First-principles data

(BixAs1−x)2Te3 (x = 0.1) (space group No. 166), substitutionally disordered alloy
functional: HSE06
energy gap Eg from the VBM to the CB valley at k ≈ (0.13, 0.13, 0): 0.94 eV
energy gap to the conduction band edge at the zone-boundary point k = (0, 0.5, 1): 1.07 eV